DFT results

compound & case & theory & remark & result \\
\hline
clean Si(001)-(2×1) surface & reaction SiH4(g) → SiH3* + H* (dissociative adsorption) at the two atoms of one dimer (bare Ge and bare Ge), 2.36 nm² simulation cell & RPBE//r²SCAN+rVV10 & r2SCAN+rVV10 missed its lab check on barriers & activation energy from the adsorbed state 0.51 eV; transition state energy with respect to the isolated reactants 0.69 eV; activation energy of the reverse reaction 1.63 eV; overall energy barrier (largest rise from any state to a later one) 0.69 eV \\
amorphous SiO2 with 4.1 OH per nm², carrying the product of O-H* + Ru(EtCp)(dmpd) → O-Ru(EtCp)* + Hdmpd & reaction Ru(EtCp)* + H2 → RuH(EtCp)* + H* (with that H on an atom that held the fragment), 1.45 nm² periodic slab model & optB88-vdW//r²SCAN+rVV10 & not checked against measurements; one patch of a glass that a learned potential made; the precursor's own reaction is doubtful; the reference surface isn't in its lowest form; the reference surface relaxed to a lower form; the slab has a lower form & activation barrier from the adsorbed state 0.92 eV; TS energy relative to separated reactants 0.57 eV \\
OH-terminated amorphous Al$_2$O$_3$ (7.2 OH nm⁻²) & reaction O-H* + RuCpEt(CO)2 → O-Ru(C5H5)(CO)2* + C2H6 (RuCpEt(CO)2 = dicarbonyl(cyclopentadienyl)(ethyl)ruthenium), 1.11 nm² periodic slab model & HSE06-D3(BJ)//r²SCAN+rVV10 & r2SCAN+rVV10 missed its lab check on barriers; includes a surface proton's move; one patch of a glass that a learned potential made; the saddle may be that of another motion; the slab has a lower form & activation barrier from the adsorbed state 1.83 eV \\
Si(100)-(2×1), with one H on each dimer atom & etch step H2O2(g) → H2O (near the surface, with no covalent bond to it) + O (on its neighbour Si and the site's own Si), with the surface's Si-Si (the named bond) parted (the first reaction of H2O2 near the Si-Si back bond of (*Si)SiF3; once the site has reacted with 2 HF), 1.18 nm² cell & HSE06-D3(BJ)//r²SCAN+rVV10 with a ωB97M-V cluster correction & r2SCAN+rVV10 missed its lab check on barriers; another bond may react more easily & activation energy from the adsorbed state 1.14 eV; TS energy relative to separated reactants 0.83 eV; activation energy of the reverse reaction 6.61 eV; overall barrier (largest rise from any state to a later one) 1.14 eV \\
BSG dielectric containing four boron atoms per 15 silicon atoms (represented by Si$_{30}$B$_8$O$_{72}$) & reaction B-O + NH3 → B-NH2 + H-O of one molecule with one B-O bond, bond with min. E$_{TS}$ among those tested & PBE0-D3(BJ) on r²SCAN+rVV10 geometries & barely checked against measurements; the glass is a bond-switching model; probably about 0.2 eV too low, to judge by coupled cluster on molecules & E$_{act}$ with respect to the molecule's most favorable state next to the bond 1.40 eV \\
OH-terminated amorphous HfO$_2$ (6.7 OH nm⁻²) & reaction OH* + aniline → NHPh* + H2O, 1.19 nm² periodic slab model & optB88-vdW//r²SCAN+rVV10 & r2SCAN+rVV10 missed its lab check on barriers; one patch of a glass that a learned potential made & activation barrier from the adsorbed state 1.08 eV; TS energy relative to separated reactants -0.34 eV \\
bare TiN(100) surface & reaction Hf(NMe2)3* → Hf(NMe2)2* + NMe2* (further dissociation; following Hf(NMe2)4 → Hf(NMe2)3* + NMe2*; the grafted Hf is bonded to one N of the surface), 1.16 nm² simulation cell & RPBE//r²SCAN+rVV10 & not checked against measurements; its electronic state is in doubt & activation energy 1.56 eV \\
NH$_2$/NH-terminated amorphous Si$_3$N$_4$ (4.3 NH$_2$/nm², 4.3 NH/nm²) & reaction N-H* + RuCpEt(CO)2 → N-RuEt(CO)2* + CpH (RuCpEt(CO)2 = dicarbonyl(cyclopentadienyl)(ethyl)ruthenium), 1.16 nm² periodic slab model & optB88-vdW//r²SCAN+rVV10 & r2SCAN+rVV10 missed its lab check on barriers; a higher saddle may lie on the way; its edge-sharing tetrahedra may be unusually reactive; one patch of a glass that a learned potential made; the slab has a lower form & activation barrier from the adsorbed state 1.55 eV; TS energy relative to separated reactants 0.62 eV \\
AlN(10-10), with one NH2 on each top Al and one H on each top N & reaction N-H* + AlCl3 → N-AlCl2* + HCl (first ligand exchange), 0.93 nm² cell & rev-vdW-DF2//r²SCAN+rVV10 & r2SCAN+rVV10 missed its lab check on barriers & activation energy from the adsorbed state 0.63 eV; transition state energy with respect to the isolated reactants -1.54 eV; backward barrier from the adsorbed products 0.47 eV; ΔE‡_overall, largest rise from any state to a subsequent one, desorption step included 1.29 eV \\
Mo(110) + 5.4 Cl nm⁻² (terrace) & etch step *MoO2Cl + *Cl → MoO2Cl2(g) (the Mo is an adatom, and takes Cl from the terrace), in-plane supercell area: 1.12 nm2 & rev-vdW-DF2//r²SCAN+rVV10 & not checked against measurements & activation barrier from the start of the path 0.11 eV; backward barrier from the adsorbed product state 0.18 eV; max_(i<j) (E$_j$ − E$_i$) along the reaction path, including desorption 4.41 eV \\
OH-terminated amorphous TiO$_2$ (4.1 OH nm⁻²) & reaction O-H* + Hf(MeCp)2Me2 → O-Hf(MeCp)Me2* + MeCpH (Hf(MeCp)2Me2 = dimethylbis(methylcyclopentadienyl)hafnium), 1.46 nm² periodic slab model & r²SCAN+rVV10 & this method missed its lab check on barriers; one patch of a glass that a learned potential made & activation barrier from the adsorbed state 1.02 eV; TS energy relative to separated reactants -0.19 eV \\
clean GaN(10-10) & reaction AlCl3(g) → AlCl2* + Cl* (dissociative adsorption; AlCl2 goes to the N atom and Cl to the Ga atom) at two top atoms that surface each other across a trough (bare Ga and bare N), 1.32 nm² cell & ωB97M-V//r²SCAN+rVV10 & r2SCAN+rVV10 missed its lab check on barriers & activation energy from the adsorbed state 0.26 eV; transition state energy with respect to the isolated reactants -3.28 eV; reverse activation energy from an intermediate 0.17 eV \\